1. GdYO2F2 (No. 12): GGA-PBEsol mean separation ⟨d⟩ between gadolinium and its 8 closest neighbors 2.366 Å, mean separation ⟨d⟩ between yttrium and its 8 closest neighbors 2.341 Å